1. AlN (aluminum nitride), Li_Al-Mg_Al pair, charge 0, spin 3/2, about Cs symmetry, nucleus: Al with 4 N at 1.86 to 1.89 Å, 1.86 Å from the atom with the most spin, mean of 2 alike: PBEsol on HSE06 geometries quadrupole coupling eQVzz/h of ²⁷Al 2.02 MHz, net spin on the atom (in its Voronoi cell) 0.003 electrons